Computed values

- [IrCl2(H2O)4]⁺ + Cl⁻ ⇌ [IrCl3(H2O)3] + H2O in water: LC-ωPBE-D3(BJ)/SMD//B3LYP-D4 with no outer waters (remark: the same calculation in ωB97M-V/SMD missed its lab check; the method's mean absolute error on like measurements is 8.8 log units) log₁₀ K_bind (25 °C) 12.5
- reaction [Ag(H2O)4]⁺ + S2O3²⁻ ⇌ [Ag(S2O3)(H2O)]⁻ + 3 H2O in aqueous solution, ligand, in any protonation state: thiosulfate: PBE0-D3(BJ)/SMD//B3LYP-D4 with 12 explicit outer waters (remark: the same calculation in ωB97M-V/SMD missed its lab check; the method's mean absolute error on like measurements is 2.2 log units) log₁₀ K_bind (25 °C) 8.7
- [Cr(H2O)6]³⁺ + H3SiO4⁻ ⇌ [Cr(H3SiO4)(H2O)5]²⁺ + H2O in water, ligand, in any protonation state: silicate: PBE0-D3(BJ)/SMD//B3LYP-D4 with no outer waters (remark: the same calculation in ωB97M-V/SMD missed its lab check; the method's mean absolute error on like measurements is 8.8 log units) log₁₀ K_bind (25 °C) 21.3
- aqueous equilibrium [NbF6]⁻ + F⁻ ⇌ [NbF7]²⁻: ωB97M-V/SMD//B3LYP-D4 with no outer waters (remark: this method missed its lab check; the method's mean absolute error on like measurements is 8.1 log units) log₁₀ K_bind (25 °C) 7.7, ΔrG⦵(25 °C) -43.9 kJ mol⁻¹
- the aqueous equilibrium [Fe(H2O)6]³⁺ + C6H5O⁻ ⇌ [Fe(C6H5O)(H2O)5]²⁺ + H2O, ligand, in any protonation state: phenolate: PBE0-D3(BJ)/SMD//B3LYP-D4 with no outer waters (remark: the same calculation in ωB97M-V/SMD missed its lab check; the method's mean absolute error on like measurements is 8.8 log units; a ligand is largely a radical, so the oxidation state is only formal) log₁₀ K_bind (25 °C) 25.1
- aqueous equilibrium [Fe(CN)4(H2O)2]⁻ + CN⁻ ⇌ [Fe(CN)5(H2O)]²⁻ + H2O, ligand, in any protonation state: cyanide: ωB97M-V/C-PCM//B3LYP-D4 with no outer waters (remark: the same calculation in ωB97M-V/SMD missed its lab check) log₁₀ K_bind (25 °C) 12.9
- displacement of 2 H2O from aqueous [In(H2O)6]³⁺ by one C3H5O3⁻ anion to form [In(C3H5O3)(H2O)4]²⁺, ligand, in any protonation state: L-lactate: r2SCAN-D4/SMD//B3LYP-D4 with no outer waters (remark: the same calculation in ωB97M-V/SMD missed its lab check; the method's mean absolute error on like measurements is 8.8 log units) log₁₀ K_bind (25 °C) 9.4
- formation of [Sn(C2H3N3)(OH)(H2O)2]⁺ from [Sn(H2O)5]²⁺ and C2H2N3⁻ with release of 2 H2O in aqueous solution, ligand, in any protonation state: 1,2,4-triazole: LC-ωPBE-D3(BJ)/SMD//B3LYP-D4 with no outer waters (remark: the same calculation in ωB97M-V/SMD missed its lab check; the method's mean absolute error on like measurements is 8.8 log units) log₁₀ K_bind (25 °C) 18.2
- aqueous complexation reaction [Fe(H2O)6]2+ + NH3 = [Fe(NH3)(H2O)5]2+ + H2O: PBE0-D3(BJ)/SMD//B3LYP-D4 with no outer waters (remark: the same calculation in ωB97M-V/SMD missed its lab check; the method's mean absolute error on like measurements is 8.8 log units) log₁₀ K_bind (25 °C) 5.2
- the aqueous equilibrium [Bi(NH3)(H2O)7]³⁺ + NH3 ⇌ [Bi(NH3)2(H2O)6]³⁺ + H2O: r2SCAN-D4/SMD//B3LYP-D4 with 12 explicit outer waters (remark: the same calculation in ωB97M-V/SMD missed its lab check; the method's mean absolute error on like measurements is 1.9 log units) log₁₀ K_bind (25 °C) 1.6
- aqueous equilibrium [CeF4(H2O)2]⁻ + F⁻ ⇌ [CeF5]²⁻ + 2 H2O: LC-ωPBE-D3(BJ)/SMD//B3LYP-D4 with no outer waters (remark: the same calculation in ωB97M-V/SMD missed its lab check; the method's mean absolute error on like measurements is 8.8 log units) log₁₀ K_bind (25 °C) 10.3
- the aqueous equilibrium [Co(NH3)3(H2O)3]³⁺ + NH3 ⇌ [Co(NH3)4(H2O)2]³⁺ + H2O: ωB97M-V/SMD//B3LYP-D4 with 12 explicit outer waters (remark: this method missed its lab check; the method's mean absolute error on like measurements is 1.8 log units; a species may have a lower form) log₁₀ K_bind (25 °C) 7.2, ΔrG⦵(25 °C) -41.0 kJ mol⁻¹
- formation of [Cd(HO2)(H2O)5]⁺ from [Cd(H2O)7]²⁺ and HO2⁻ with release of 2 H2O in aqueous solution, ligand, in any protonation state: peroxide: ωB97M-V/SMD//B3LYP-D4 with no outer waters (remark: this method missed its lab check; the method's mean absolute error on like measurements is 8.1 log units; a structure keeps a stray imaginary mode) log₁₀ K_bind (25 °C) 9.7, ΔrG⦵(25 °C) -55.4 kJ mol⁻¹
- [MoCl5(H2O)]⁻ + Cl⁻ = [MoCl6]²⁻ + H2O (aqueous): ωB97M-V/SMD//B3LYP-D4 with no outer waters (remark: this method missed its lab check; the method's mean absolute error on like measurements is 8.1 log units; a species may have a lower form) log₁₀ K_bind (25 °C) 4.8, ΔrG⦵(25 °C) -27.7 kJ mol⁻¹
- Cl⁻ coordination to aqueous [WCl5(H2O)] forming [WCl6]⁻ with loss of H2O: LC-ωPBE-D3(BJ)/SMD//B3LYP-D4 with no outer waters (remark: the same calculation in ωB97M-V/SMD missed its lab check; the method's mean absolute error on like measurements is 8.8 log units; a structure keeps a stray imaginary mode) log₁₀ K_bind (25 °C) 11.0
- the aqueous equilibrium [Au(H2O)2]⁺ + CH4N2S ⇌ [Au(CH4N2S)(H2O)]⁺ + H2O, ligand, in any protonation state: thiourea: DLPNO-CCSD(T)/CBS//B3LYP-D4 plus ωB97M-V/SMD solvation with no outer waters (remark: the same calculation in ωB97M-V/SMD missed its lab check; the method's mean absolute error on like measurements is 9.5 log units) log₁₀ K_bind (25 °C) 19.3
- [Bi(H2O)8]³⁺ + H3SiO4⁻ ⇌ [Bi(H3SiO4)(H2O)7]²⁺ + H2O in water, ligand, in any protonation state: silicate: r2SCAN-D4/SMD//B3LYP-D4 with 12 explicit outer waters (remark: the same calculation in ωB97M-V/SMD missed its lab check; the method's mean absolute error on like measurements is 1.9 log units) log₁₀ K_bind (25 °C) 4.4
- aqueous equilibrium [Ni(H2O)6]²⁺ + C10H12N2O8⁴⁻ ⇌ [Ni(C10H12N2O8)(H2O)]²⁻ + 5 H2O, ligand, in any protonation state: ethylenediaminetetraacetate: r2SCAN-D4/SMD//B3LYP-D4 with no outer waters (remark: the same calculation in ωB97M-V/SMD missed its lab check; the method's mean absolute error on like measurements is 8.8 log units; a species may have a lower form) log₁₀ K_bind (25 °C) 46.7
- the aqueous equilibrium [Ru(H2O)6]³⁺ + C5H5N ⇌ [Ru(C5H5N)(H2O)5]³⁺ + H2O, ligand, in any protonation state: pyridine: ωB97M-V/C-PCM//B3LYP-D4 with no outer waters (remark: the same calculation in ωB97M-V/SMD missed its lab check) log₁₀ K_bind (25 °C) 11.3
- [Fe(H2O)6]³⁺(aq) + C2H6O2(aq) ⇌ [Fe(C2H6O2)(H2O)4]³⁺(aq) + 2 H2O, ligand, in any protonation state: ethylene glycol: r2SCAN-D4/SMD//B3LYP-D4 with 12 explicit outer waters (remark: the same calculation in ωB97M-V/SMD missed its lab check; the method's mean absolute error on like measurements is 1.9 log units) log₁₀ K_bind (25 °C) 1.5
- coordination of the C6H5O7³⁻ ligand to [Ni(H2O)6]²⁺ that forms [Ni(C6H5O7)(H2O)3]⁻ and liberates 3 H2O under aqueous conditions, ligand, in any protonation state: citrate: r2SCAN-D4/SMD//B3LYP-D4 with no outer waters (remark: the same calculation in ωB97M-V/SMD missed its lab check; the method's mean absolute error on like measurements is 8.8 log units) log₁₀ K_bind (25 °C) 23.3
- binding of C3H2O4²⁻ to [Ru(H2O)6]³⁺ in water to give [Ru(C3H2O4)(H2O)4]⁺ and 2 H2O, ligand, in any protonation state: malonate: PBE0-D3(BJ)/SMD//B3LYP-D4 with no outer waters (remark: the same calculation in ωB97M-V/SMD missed its lab check; the method's mean absolute error on like measurements is 8.8 log units) log₁₀ K_bind (25 °C) 28.0
- aqueous equilibrium [Cu(CN)2(H2O)2]⁻ + CN⁻ ⇌ [Cu(CN)3]²⁻ + 2 H2O, ligand, in any protonation state: cyanide: LC-ωPBE-D3(BJ)/SMD//B3LYP-D4 with no outer waters (remark: the same calculation in ωB97M-V/SMD missed its lab check; the method's mean absolute error on like measurements is 8.8 log units) log₁₀ K_bind (25 °C) 11.6
- Cl⁻ coordination to aqueous [PtCl4(H2O)2] forming [PtCl5(H2O)]⁻ with loss of H2O: ωB97M-V/SMD//B3LYP-D4 with 12 explicit outer waters plus a DLPNO-CCSD(T) correction found without them (remark: the same calculation in ωB97M-V/SMD missed its lab check; the method's mean absolute error on like measurements is 2.3 log units) log₁₀ K_bind (25 °C) 3.1
- binding of C2O4²⁻ to [Ru(H2O)6]³⁺ in water to give [Ru(C2O4)(H2O)4]⁺ and 2 H2O, ligand, in any protonation state: oxalate: PBE0-D3(BJ)/SMD//B3LYP-D4 with no outer waters (remark: the same calculation in ωB97M-V/SMD missed its lab check; the method's mean absolute error on like measurements is 8.8 log units) log₁₀ K_bind (25 °C) 27.1
- the aqueous equilibrium [SnF(H2O)5]³⁺ + F⁻ ⇌ [SnF2(H2O)4]²⁺ + H2O: r2SCAN-D4/SMD//B3LYP-D4 with 12 explicit outer waters (remark: the same calculation in ωB97M-V/SMD missed its lab check; the method's mean absolute error on like measurements is 1.9 log units) log₁₀ K_bind (25 °C) 8.2
- the aqueous equilibrium [Fe(H2O)6]³⁺ + C2H3O2⁻ ⇌ [Fe(C2H3O2)(H2O)5]²⁺ + H2O, ligand, in any protonation state: acetate: PBE0-D3(BJ)/SMD//B3LYP-D4 with no outer waters (remark: the same calculation in ωB97M-V/SMD missed its lab check; the method's mean absolute error on like measurements is 8.8 log units) log₁₀ K_bind (25 °C) 16.6
- aqueous equilibrium [Ru(H2O)6]³⁺ + P2O7⁴⁻ ⇌ [Ru(P2O7)(H2O)4]⁻ + 2 H2O, ligand, in any protonation state: pyrophosphate: PBE0-D3(BJ)/SMD//B3LYP-D4 with no outer waters (remark: the same calculation in ωB97M-V/SMD missed its lab check; the method's mean absolute error on like measurements is 8.8 log units) log₁₀ K_bind (25 °C) 51.3
- formation of [Cu(C3H4N2)(OH)(H2O)3]⁺ from [Cu(H2O)6]²⁺ and C3H3N2⁻ with release of 2 H2O in aqueous solution, ligand, in any protonation state: imidazole: r2SCAN-D4/SMD//B3LYP-D4 with no outer waters (remark: the same calculation in ωB97M-V/SMD missed its lab check; the method's mean absolute error on like measurements is 8.8 log units) log₁₀ K_bind (25 °C) 20.5
- the aqueous equilibrium [Zn(H2O)6]²⁺ + C6H5O3⁻ ⇌ [Zn(C6H5O3)(H2O)4]⁺ + 2 H2O, ligand, in any protonation state: maltolate: PBE0-D3(BJ)/SMD//B3LYP-D4 with no outer waters (remark: the same calculation in ωB97M-V/SMD missed its lab check; the method's mean absolute error on like measurements is 8.8 log units) log₁₀ K_bind (25 °C) 14.7
- the aqueous equilibrium [In(H3SiO4)(H2O)5]²⁺ + H3SiO4⁻ ⇌ [In(H3SiO4)2(H2O)4]⁺ + H2O, ligand, in any protonation state: silicate: r2SCAN-D4/SMD//B3LYP-D4 with no outer waters (remark: the same calculation in ωB97M-V/SMD missed its lab check; the method's mean absolute error on like measurements is 8.8 log units) log₁₀ K_bind (25 °C) 15.0
- displacement of 2 H2O from aqueous [Al(H2O)6]³⁺ by one C6H5O3⁻ anion to form [Al(C6H5O3)(H2O)4]²⁺, ligand, in any protonation state: maltolate: LC-ωPBE-D3(BJ)/SMD//B3LYP-D4 with no outer waters (remark: the same calculation in ωB97M-V/SMD missed its lab check; the method's mean absolute error on like measurements is 8.8 log units) log₁₀ K_bind (25 °C) 25.9